Simulation summary

Crystal; Space group; observed; Method; Result
Ti₂SiTe₂; R3̄m; -; r2SCAN+rVV10; "exfoliation energy 26.5 meV/Å²; exfoliation energy without the dispersion term 7.7 meV/Å²"
ZnBeTe₂(100); P4̄m2; -; r2SCAN+rVV10; surface energy 0.50 J/m2
β-HgS; -; HgS (α (cinnabar), P3121): bulk modulus = 19.4 GPa (298 K); r2SCAN+rVV10; bulk modulus 62 GPa
Ir2Au4Be3; I4/mmm; -; r²SCAN; volume 13.5 Å³/atom
pyrochlore Dy₂Hf₂O₇; -; -; r²SCAN; electronic permittivity by r2SCAN 4.23
Ag₂BeSiO₄; Pc; -; r²SCAN; "density 5.87 g/cm³; energy above competing phases 15 meV/atom; cohesive energy 5.11 eV/atom"
ordered NaBa₁.₅Ca₂.₅B₃N₆(011̄2); R3̄m; -; r²SCAN; ionization potential 2.98 eV
Cu₂ReCl₆; P2₁/c; -; r2SCAN+rVV10; "shear modulus 12 GPa; Young's modulus 30 GPa"
KHf₃N₄; R3̄m; -; r2SCAN+rVV10; volume 13.1 Å³/atom
Cr₂Si₉C₉P₄; R3m; -; r²SCAN; formation energy -0.26 eV/atom
LaBiTiO6; P312; -; r2SCAN+rVV10; magnetic moment 0.00 μB/atom
NaBa3SiS3; I-43m; -; HSE06; "theoretical least direct gap 1.92 eV; theoretical band gap with spin-orbit coupling 1.73 eV"